formula; symmetry; method; density of states within about 0.2 eV of the Fermi energy [states/eV per atom]
SrCo2Ge2; I4/mmm; PBEsol; 0.474
SrPt2As2; I4/mmm; revTPSS; 0.436
AgIBr6; Fm-3m; SCAN; 0.167
AuGaSSe; Cm; optB86b-vdW; 0.245